Simulation summary

Compound; Space group; Case; Theory; Remark; Computed band gap [eV]; experiment
monoclinic GaTe; C2/m, #12; -; TM; -; 1.16; band gap 1.66 eV (298 K)
Sn2Si3; Cm; -; HSE12s; -; 0.33; -
PbO₂ (lead oxide); I4/m, #87; -; HSE06; -; 1.49; PbO2 (β, P42/mnm): optical gap 1.7 eV
SnCl₃ (tin chloride); C2/m, #12; at 2 GPa; HSE06+D3; doubtful: the cells may differ in a second way, such as a distortion that only some of them made, so their differences needn't come from the stated change; 3.75; -